Computed values

bare W(110), surface W atom (bonded to 10 W, and to Cl of the adsorbate; level with the adsorbate-free surface's top heavy atom; one of 6 alike) beside reacted PCl3 (split into P (on W) and 3 × Cl (on W)), coverage 0.88 per nm²
functional: PBEsol ΔSCF on r2SCAN+rVV10 geometries
remark: its lab check passed, but had no case like this; other products may be lower
E<sub>B</sub>(W 4f7/2) (E<sub>F</sub> = 0, calibrated to one experimental line): 31.28 eV
ΔBE(W 4f7/2) vs. the substrate peak: -0.11 eV